DFT results

CaZn2 in Imma (at 3 GPa) was studied in WC, where its near-Fermi-level density of states (DOS, window half-width ≈ 0.2 eV) equals 0.504 states/eV per atom.